Simulation summary

We ran r²SCAN + transition-state theory with r²SCAN vibrations on niobium trialuminide (Al<sub>3</sub>Nb) in I4/mmm (0.2 at.% excess Al, D022 structure) (remark: this method missed its lab check on diffusion in compounds; leaves out a mechanism that could be faster; a lower path may exist) and found that its Arrhenius activation energy at 300 °C of the net-transport (not tracer) diffusivity of Al (along c) is 4.03 eV, its log10 of the net-transport (not tracer) diffusivity of Al in cm²/s at 100 °C (along c) is -54.1, its log10 of the net-transport (not tracer) diffusivity of Al in cm²/s at 300 °C (along c) is -35.1, its log10 of the net-transport (not tracer) diffusivity of Al in cm²/s at 400 °C (along c) is -29.8, its prefactor of the net-transport (not tracer) diffusivity of Al (along c) is 2 cm²/s and its activation volume of the net-transport (not tracer) diffusivity of Al (along c) is 1.33 atomic volumes. We ran RPBE + transition-state theory with r²SCAN vibrations on Al5Mo in R-3c (0.2 at.% excess Al) (remark: the same calculation in r2SCAN missed its lab check on diffusion in compounds; a lower path may exist) and found that its Arrhenius activation energy at 300 °C of the net-transport (not tracer) diffusivity of Al (in the basal plane) is 1.37 eV, its log10 of the net-transport (not tracer) diffusivity of Al in cm²/s at 100 °C (in the basal plane) is -19.8, its log10 of the net-transport (not tracer) diffusivity of Al in cm²/s at 300 °C (in the basal plane) is -13.3 and its log10 of the net-transport (not tracer) diffusivity of Al in cm²/s at 400 °C (in the basal plane) is -11.5. We ran RPBE + transition-state theory with r²SCAN vibrations on Al2Ca in Fd-3m (stoichiometric crystal) (remark: the same calculation in r2SCAN missed its lab check on diffusion in compounds; a lower path may exist) and found that its Arrhenius activation energy at 300 °C of the net-transport (not tracer) diffusivity of Al is 1.93 eV, its log10 of the net-transport (not tracer) diffusivity of Al in cm²/s at 100 °C is -26.7, its log10 of the net-transport (not tracer) diffusivity of Al in cm²/s at 300 °C is -17.6 and its log10 of the net-transport (not tracer) diffusivity of Al in cm²/s at 400 °C is -15.1. When Zr4Al3 in P6/mmm (0.2 at.% excess Zr) is calculated with RPBE + transition-state theory with r²SCAN vibrations (remark: the same calculation in r2SCAN missed its lab check on diffusion in compounds; leaves out a mechanism that could be faster; a lower path may exist), the Arrhenius activation energy at 300 °C of the net-transport (not tracer) diffusivity of Al (in the basal plane) is 2.12 eV, the log10 of the net-transport (not tracer) diffusivity of Al in cm²/s at 100 °C (in the basal plane) is -32.1, the log10 of the net-transport (not tracer) diffusivity of Al in cm²/s at 300 °C (in the basal plane) is -22.1 and the log10 of the net-transport (not tracer) diffusivity of Al in cm²/s at 400 °C (in the basal plane) is -19.3. When HfAl in Cmcm (0.2 at.% excess Hf) is calculated with r²SCAN + transition-state theory with r²SCAN vibrations (remark: this method missed its lab check on diffusion in compounds; a lower path may exist), the Arrhenius activation energy at 300 °C of the net-transport (not tracer) diffusivity of Al (along b) is 3.80 eV, the log10 of the net-transport (not tracer) diffusivity of Al in cm²/s at 100 °C (along b) is -54.4, the log10 of the net-transport (not tracer) diffusivity of Al in cm²/s at 300 °C (along b) is -36.5, the log10 of the net-transport (not tracer) diffusivity of Al in cm²/s at 400 °C (along b) is -31.6, the prefactor of the net-transport (not tracer) diffusivity of Al (along b) is 0.0007 cm²/s and the activation volume of the net-transport (not tracer) diffusivity of Al (along b) is 0.66 atomic volumes. We ran r²SCAN + transition-state theory with r²SCAN vibrations on CuAl in C2/m (0.2 at.% excess Al, cell with β = 125°) (remark: this method missed its lab check on diffusion in compounds; leaves out a mechanism that could be faster; a lower path may exist) and found that its Arrhenius activation energy at 300 °C of the net-transport (not tracer) diffusivity of Al (along c) is 1.91 eV, its log10 of the net-transport (not tracer) diffusivity of Al in cm²/s at 100 °C (along c) is -26.5, its log10 of the net-transport (not tracer) diffusivity of Al in cm²/s at 300 °C (along c) is -17.8, its log10 of the net-transport (not tracer) diffusivity of Al in cm²/s at 400 °C (along c) is -15.3, its prefactor of the net-transport (not tracer) diffusivity of Al (along c) is 0.1 cm²/s and its activation volume of the net-transport (not tracer) diffusivity of Al (along c) is -0.29 atomic volumes. When Al<sub>3</sub>Lu in Pm-3m (0.2 at.% excess Lu) is calculated with r²SCAN + transition-state theory with r²SCAN vibrations (remark: this method missed its lab check on diffusion in compounds; a lower path may exist), the Arrhenius activation energy at 300 °C of the net-transport (not tracer) diffusivity of Al is 1.68 eV, the log10 of the net-transport (not tracer) diffusivity of Al in cm²/s at 100 °C is -25.2, the log10 of the net-transport (not tracer) diffusivity of Al in cm²/s at 300 °C is -17.3, the log10 of the net-transport (not tracer) diffusivity of Al in cm²/s at 400 °C is -15.1, the prefactor of the net-transport (not tracer) diffusivity of Al is 0.003 cm²/s and the activation volume of the net-transport (not tracer) diffusivity of Al is 1.01 atomic volumes. When Al<sub>2</sub>Y in Fd-3m (0.2 at.% excess Y) is calculated with RPBE + transition-state theory with r²SCAN vibrations (remark: the same calculation in r2SCAN missed its lab check on diffusion in compounds; a lower path may exist), the Arrhenius activation energy at 300 °C of the net-transport (not tracer) diffusivity of Al is 1.74 eV, the log10 of the net-transport (not tracer) diffusivity of Al in cm²/s at 100 °C is -25.9, the log10 of the net-transport (not tracer) diffusivity of Al in cm²/s at 300 °C is -17.7 and the log10 of the net-transport (not tracer) diffusivity of Al in cm²/s at 400 °C is -15.4. When Al<sub>8</sub>Mo<sub>3</sub> in C2/m (stoichiometric crystal, cell with β = 101°) is calculated with PBEsol + transition-state theory with r²SCAN vibrations (remark: the same calculation in r2SCAN missed its lab check on diffusion in compounds; a lower path may exist), the Arrhenius activation energy at 300 °C of the net-transport (not tracer) diffusivity of Al (along b) is 2.76 eV, the log10 of the net-transport (not tracer) diffusivity of Al in cm²/s at 100 °C (along b) is -38.6, the log10 of the net-transport (not tracer) diffusivity of Al in cm²/s at 300 °C (along b) is -25.6 and the log10 of the net-transport (not tracer) diffusivity of Al in cm²/s at 400 °C (along b) is -22.0. We ran r²SCAN + transition-state theory with r²SCAN vibrations on Al3Zr in I4/mmm (stoichiometric crystal, D023 structure) (remark: this method missed its lab check on diffusion in compounds; a lower path may exist) and found that its Arrhenius activation energy at 300 °C of the net-transport (not tracer) diffusivity of Al (in the basal plane) is 2.61 eV, its log10 of the net-transport (not tracer) diffusivity of Al in cm²/s at 100 °C (in the basal plane) is -37.0, its log10 of the net-transport (not tracer) diffusivity of Al in cm²/s at 300 °C (in the basal plane) is -24.7, its log10 of the net-transport (not tracer) diffusivity of Al in cm²/s at 400 °C (in the basal plane) is -21.3, its prefactor of the net-transport (not tracer) diffusivity of Al (in the basal plane) is 0.01 cm²/s and its activation volume of the net-transport (not tracer) diffusivity of Al (in the basal plane) is 0.84 atomic volumes. When titanium trialuminide (Al<sub>3</sub>Ti) in I4/mmm (0.2 at.% excess Ti, D022 structure) is calculated with RPBE + transition-state theory with r²SCAN vibrations (remark: the same calculation in r2SCAN missed its lab check on diffusion in compounds; a lower path may exist), the Arrhenius activation energy at 300 °C of the net-transport (not tracer) diffusivity of Al (along c) is 2.95 eV, the log10 of the net-transport (not tracer) diffusivity of Al in cm²/s at 100 °C (along c) is -40.9, the log10 of the net-transport (not tracer) diffusivity of Al in cm²/s at 300 °C (along c) is -27.0 and the log10 of the net-transport (not tracer) diffusivity of Al in cm²/s at 400 °C (along c) is -23.2. We ran PBEsol + transition-state theory with r²SCAN vibrations on Ni<sub>5</sub>Al<sub>3</sub> in Cmmm (0.2 at.% excess Ni, with the a axis shorter than b) (remark: the same calculation in r2SCAN missed its lab check on diffusion in compounds; a lower path may exist) and found that its Arrhenius activation energy at 300 °C of the net-transport (not tracer) diffusivity of Al (along b) is 3.38 eV, its log10 of the net-transport (not tracer) diffusivity of Al in cm²/s at 100 °C (along b) is -46.8, its log10 of the net-transport (not tracer) diffusivity of Al in cm²/s at 300 °C (along b) is -30.9 and its log10 of the net-transport (not tracer) diffusivity of Al in cm²/s at 400 °C (along b) is -26.5. When AuAl in P2<sub>1</sub>/m (stoichiometric crystal, cell with β = 92°) is calculated with r²SCAN + transition-state theory with r²SCAN vibrations (remark: this method missed its lab check on diffusion in compounds; a lower path may exist), the Arrhenius activation energy at 300 °C of the net-transport (not tracer) diffusivity of Al (across (100)) is 1.69 eV, the log10 of the net-transport (not tracer) diffusivity of Al in cm²/s at 100 °C (across (100)) is -23.2, the log10 of the net-transport (not tracer) diffusivity of Al in cm²/s at 300 °C (across (100)) is -15.3, the log10 of the net-transport (not tracer) diffusivity of Al in cm²/s at 400 °C (across (100)) is -13.1, the prefactor of the net-transport (not tracer) diffusivity of Al (across (100)) is 0.3 cm²/s and the activation volume of the net-transport (not tracer) diffusivity of Al (across (100)) is 0.83 atomic volumes.